Calculated properties

Formula  Space group  Case  Functional  Remark  Result
Si dangling bond backed by two O and one Si near the SiO$_2$/Si(001) interface (model 2)  -  0.9 Å into the amorphous SiO2 from interface 1, total charge 0, reaction: Si-H + H′2 → Si-H′ + HH′  r2SCAN  one path at one site in one model; the same calculation in HSE06 missed its lab check  activation barrier in the forward direction 2.24 eV; E$_a$,rev 2.35 eV; reaction energy -0.11 eV
gas-phase reaction Rh(MeCp)(C2H4)2 → Rh(C2H4)2 + MeCp  -  -  ωB97M-V//PBE0-D3(BJ)  not checked against measurements; unsure, as CCSD(T) disagrees  bond dissociation energy at 298 K (as an enthalpy) 322.9 kJ/mol; Gibbs free energy of reaction at 298 K and 1 bar 261 kJ/mol; Gibbs free energy of reaction at 500 K and 1 bar 218 kJ/mol; Gibbs free energy of reaction at 700 K and 1 bar 176 kJ/mol
TiCl$_4$ on hydroxyl-covered monoclinic ZrO$_2$ ($\bar{1}$11) with μ1-OH, bridging OH and H$_2$O densities of 2.3, 2.3 and 2.3 nm⁻², respectively  -  molecular adsorption, coverage 0.75 nm⁻²  r2SCAN+rVV10  partly dissociated, with a bond stretched by over 18%; a bond of the surface opens  net Bader charge of the adsorbate -0.32 e; VL shift upon adsorption 0.74 eV
molecular O$_2$ trapped interstitially in an amorphous In/Ga/Zn oxide, In:Ga:Zn = 3:1:2  -  void-adjacent site, q = 0 geometry: triplet O$_2$, d(O–Zn) = 2.45 Å, no metal bond on the second O  HSE06 (relaxed in HSE06)  a learned potential made the glass; not checked against measurements, and a related check on crystals missed; one site in one model  trap depth E$_c$ − E$_t$ (-2/0) 0.27 eV
hafnium(IV) oxide  Pca2$_1$  Gd$_\text{Hf}$ defect  r2SCAN with HSE06 band edges  this method missed its lab check  highest stable charge state 1 e; lower end of the stable charge-state range -1 e
amorphous In-Ga-Zn oxide (In:Ga:Zn = 1:3:6)  -  Ga atom (neighbours O at 1.81, 1.84, 1.87 and 1.88 Å; nearest metal Zn at 2.89 Å; 2.83 Å from the defect) at interstitial H (charge 0; as H on metal; nearest metals Zn at 1.7 Å, Zn at 1.7 Å, Ga at 2.8 Å, Zn at 2.8 Å and Zn at 3.1 Å)  HSE06 on r2SCAN geometries  a learned potential made the glass; the structure isn't a minimum in HSE06; this form is never the stable one in HSE06  s contribution to the local spin moment in the PAW sphere -0.002 electrons; p contribution to the atom's net spin in its projector augmented-wave (PAW) sphere -0.003 electrons; d spin density integrated over the atom's PAW sphere 0.001 electrons
fcc Ir Σ3(112)[1$\bar{1}$0] symmetric tilt GB with Cl solute  -  1.38 solutes per nm² of boundary  RPBE  the same calculation in r2SCAN missed its lab check  impurity segregation energy at its preferred segregation site, relative to its preferred site in bulk iridium (negative if bound) -1.57 eV
Cd-doped orthorhombic Pbcn Hf$_{0.5}$Zr$_{0.5}$O$_2$ with 3.12% of cation sites doped and charge-compensating O vacancies on 1.56% of O sites  -  fully relaxed Zr$_{16}$Hf$_{15}$CdO$_{63}$ supercell, one special quasi-random structure  PBEsol  not checked against measurements  calculated band gap (counting any defect levels) 3.65 eV
Pt (111), bare  -  reaction HfCp2Cl2 → C10H9Cl2Hf* + H* (by C-H scission; HfCp2Cl2 = dichlorobis(cyclopentadienyl)hafnium), 1.07 nm² surface unit cell  optB88-vdW//r2SCAN+rVV10  not checked against measurements; its electronic state is in doubt  reaction energy from the separated reactants to the adsorbed products, with the surface annealed -1.36 eV
cubic Y2O3  Ia-3  interstitial As, in the lowest form on its migration path  r2SCAN  a rival form or path lies close; not checked against measurements  relaxation volume ΔV$_{rel}$ of the -1 charge state, Fermi energy at the valence band edge 25.5 Å3; relaxation volume in charge state -1 with the Fermi level at the conduction band minimum 21.1 Å3
diamond-cubic germanium  -  Al$_\text{Ge}$ defect, defects of charge -1 at 1×10²⁰ cm⁻³, 300 K, single-mode relaxation time approximation, no scattering by free electrons or holes  HSE06 (partly with r2SCAN force constants) + T-matrix and Boltzmann transport  the same calculation in r2SCAN missed its lab check on dopants that give free carriers  frequency below which phonons carry 50% of the heat 1.3 THz; phonon mean free path Λ corresponding to a normalized cumulative thermal conductivity of 50% 530 nm
Co(EtCp)2 adsorbed on Co(0001)  -  -  optB88-vdW//rev-vdW-DF2  the same calculation in rev-vdW-DF2 missed its lab check  chemisorption or physisorption energy (negative if bound) -1.83 eV; formation energy w.r.t. Co(s) + CH$_4$(g) + H$_2$(g) 12.66 eV
heavily doped Si (Fd-3m) with Te substituting for 1.56% of the host atoms (7.7×10²⁰ cm⁻³)  -  periodically doped with neutral impurities, r2SCAN cell parameters from before doping, excluding SOC  HSE06 on r2SCAN geometries  not checked against measurements  rms electron–impurity matrix element times supercell volume at momentum transfer 0.58 Å⁻¹, 0.04 eV from the band edge 35 eV Å³
amorphous In-Ga mixed oxide with a molar In-to-Ga ratio of 1:2  -  O atom (bonded to 2 In and 2 Ga at 1.98 to 2.34 Å), pristine, quenched model 2  HSE06 on r2SCAN geometries  such values missed their lab check; a learned potential made the glass  C_Q(¹⁷O) -3.75 MHz
interstitial O in amorphous Ga-Zn oxide (Ga:Zn = 1:5)  -  charge 0, as a peroxide ion, with O bonded to Zn at 2.03 Å, Zn at 2.04 Å, Zn at 2.06 Å, and O bonded to Zn at 1.93 Å, Zn at 2.10 Å  r2SCAN  a learned potential made the glass  O–O bond distance 1.494 Å; wavenumber of the highest harmonic normal mode of the defect in a frozen host 833 cm-1; mean q$_{Bader}$ of that O -0.70 e
wurtzite GaN with Mg on 6.25% of the cation sites and W on 2.08% of the cation sites  -  stress-free, one quasi-random Ga44Mg3WN48 cell, single domain  HSE06  not checked against measurements  piezoelectric constant e$_{33}$ 0.80 C/m²; piezoelectric constant e$_{31}$ -0.42 C/m²; piezoelectric constant e$_{15}$ -0.27 C/m²; e31,f -0.63 C/m²
dissociation of adsorbed TiNI2 into adsorbed TiI2 and adsorbed N on the N/Ti-terminated (100) surface of TiN  -  -  rev-vdW-DF2  this method puts whole depositions too far uphill  ΔE of reaction with adsorbates at infinite separation 2.82 eV
cyclo-CH(CH$_3$)CH$_2$CH$_2$CH$_2$CH$_2$CH$_2$ adsorbed on Mo(110)  -  -  RPBE//rev-vdW-DF2  the same calculation in rev-vdW-DF2 missed its lab check  chemisorption or physisorption energy (negative if bound) 0.38 eV; formation energy relative to CH$_4$(g) and H$_2$(g) 5.84 eV
O on N's site in a stack of amorphous HfO2 and amorphous SiO2 between TiN(001) electrodes with 1.7 more O per nm²  -  in the electrode's outer plane at interface 1 (with the amorphous HfO2), at a site bonded to 5 Ti, 8.6×10¹³ per cm²  HSE06  one site in one model; not checked against measurements  defect formation energy at the electrode Fermi level, referenced to O$_2$ and N$_2$ molecules -2.26 eV
the aqueous cleavage of the Si-Si bond of Si(SiH3)(CH3)(OH)-SiH3 (a cluster model of silicon with carbon) by OH⁻  -  3 further explicit waters, etchant at 1 mol/L, associative path  ωB97M-V/C-PCM//B3LYP-D4  this method missed its lab check  relative Gibbs energy of the pre-reactive complex (25 °C, separated reactants as zero) -10.9 kJ/mol; free energy of TS1 (Si–O formation with H transfer) relative to the isolated reactants at 25 °C 41.9 kJ/mol; G$_{rel}$ of the 1st intermediate (adduct, T = 25 °C, referenced to separated reactants) 27.6 kJ/mol; Gibbs free energy ΔG at 25 °C of the second transition state, in which the Si–Si bond breaks, referenced to infinitely separated reactants 39.7 kJ/mol; ΔG(separated reactants → Int2) at 25 °C, with the bond cleaved and a new substituent on the central atom -21.3 kJ/mol; relative Gibbs energy of the third transition state (hydrogen transfer, 25 °C, separated reactants = 0) -11.4 kJ/mol
orthorhombic Hf$_{0.5}$Zr$_{0.5}$O$_2$ sandwiched between two TiN(111) electrodes  -  Ti atom (bonded to 3 N at 2.05 to 2.08 Å and 1 O at 2.24 Å; in the electrode's outer plane that the polarization points away from) in a stack  r2SCAN  one small model of the interface; the stack's own moments are left out  Bader atomic charge Q$_B$(Ti) in the electronic ground state 1.25 e
pristine β-Si$_3$N$_4$(0001)  -  C atom (in C5H7O2; bonded to H and 2 C, and to Si of the surface) of reacted acetylacetone (enol) (split into C5H7O2 (on N and Si) and H (on N)), surface coverage 0.67 nm⁻²  HSE06 ΔSCF on r2SCAN+rVV10 geometries  its lab check passed, but had no case like this; the surface is metastable, as it has a lower form; other products may be lower  C 1s XPS peak position on a binding-energy scale zeroed at the adsorbate-free surface's vacuum level and calibrated with one measured line 289.90 eV
SiCl$_3$N(CH$_3$)$_2$(ads) → SiCl$_2$N(CH$_3$)$_2$(ads) + Cl(ads) on NiSi(111) with mixed Ni/Si termination  -  -  rev-vdW-DF2  this method missed its lab check; the saddle is mainly another motion than the bond's breaking  E$_a$ from the adsorbed reactant 0.30 eV; transition-state level on the energy profile, with the gas-phase reactant as zero -0.43 eV
Mo6 adsorbed on CH$_3$-terminated α-cristobalite SiO$_2$(101) (4.9 Si-CH$_3$/nm²)  -  lowest-energy isomer identified, without surface reaction  PBEsol  the same calculation in r2SCAN+rVV10 missed its lab check; rests on an intact structure that is metastable against reacting with the surface  E$_b$/n relative to isolated adatoms (positive = attractive) 3.89 eV; detachment energy of one atom to an isolated adatom 5.27 eV; E$_f$/atom, referenced to the bulk metal 3.11 eV; E$_b$ = (E$_{slab}$ + n E$_{atom}$ − E$_{cluster}$/slab)/n 4.01 eV; dissociation energy into adsorbed 4-atom and 2-atom clusters 5.60 eV; dissociation energy into adsorbed 3-atom and 3-atom clusters 7.63 eV
H_i in a-Ga-Zn-O (Ga:Zn = 2:1)  -  168-atom model no. 2  HSE06  a learned potential made the glass; not checked against measurements; the RPA puts such levels lower in energy  level depth E$_C$ − ε(+1/-1) with each charge at its own most stable site (charge -1 limited to the hydride form) -0.38 eV; (+1/-1) charge transition level below the conduction band minimum, between the most stable site of each charge state 0.04 eV
gas-phase dissociative ionization e⁻ + SnCp(OH) → Sn(OH)⁺ + Cp + 2 e⁻  -  -  B2GP-PLYP-D3(BJ)//ωB97X-D3(BJ)  not checked against measurements  reaction threshold energy from thermochemistry at 0 K 9.48 eV
the gas-phase dissociation ReO2Cl3 → ReO2Cl2 + Cl  -  -  r2SCAN-D4//ωB97X-D3(BJ)  not checked against measurements  bond cleavage energy at 0 K 2.20 eV
Si impurity at the fcc Rh Σ9 (221)[1$\bar{1}$0] symmetric tilt GB  -  substitutional solute on the Rh site, 1.15 atoms nm⁻²  r2SCAN + Landauer transport  this method missed its lab check on pure metals' clean boundaries; may not be converged  increase in resistance-area product over the clean boundary 0.035 fΩ m²; resistance-area product 0.439 fΩ m²; average electron reflection coefficient 49.8 %; Landauer conductance per unit area 1.134 ×10¹⁵ S/m²
a-Ta$_2$O$_5$ with a surface OH coverage of 4.7 per nm²  -  bis(ethylbenzene)molybdenum adsorbed, 1.27 nm² surface unit cell  r2SCAN+rVV10  crowded by its periodic images; one patch of a glass that a learned potential made; the slab has a lower form  shortest distance from the molecule's Mo to the surface's H 2.64 Å; adsorbate net charge from Bader analysis 0.11 e
loss of one H atom from adsorbed HN(CH$_3$)$_2$ to the surface, forming N(CH$_3$)$_2$* and H*, on Si-terminated Mo$_3$Si(110)  -  -  harmonic transition-state theory on rev-vdW-DF2  this method missed its lab check on barriers  decadic logarithm of the forward rate coefficient in s⁻¹ at 200 °C 3.7; decadic logarithm of the forward rate coefficient in s⁻¹ at 300 °C 5.4; decadic logarithm of the forward rate coefficient in s⁻¹ at 400 °C 6.6; log10 of the reverse rate constant in s⁻¹ at 300 °C, per site at unit coverages 6.3; log10 of the reactive sticking coefficient at 300 °C -2.0
diamond cubic Si  Fd-3m  Sb on Si's site next to Zn on Si's site, charge 0, spin 1/2, about Cs symmetry, nucleus: Sb with 3 Si at 2.54 Å and 1 Zn at 2.57 Å, part of the defect, 3.91 Å from the atom with the most spin  PBEsol on HSE06 geometries  probably depends on the cell's size; the isotropic part lacks core polarization; in a test radical the isotropic part was over 25% off the all-electron value  isotropic HFCC a$_{iso}$ of antimony-121 -31.2 MHz; anisotropic ¹²¹Sb hyperfine constant b (A∥ = a + 2b) 6.18 MHz
the reaction Al(CH3)Br2* → Al(CH3)Br* + Br* on Al-terminated γ-TiAl(110)  -  -  RPBE//rev-vdW-DF2  this method puts whole depositions too far uphill  ΔE of reaction with adsorbates at infinite separation 0.05 eV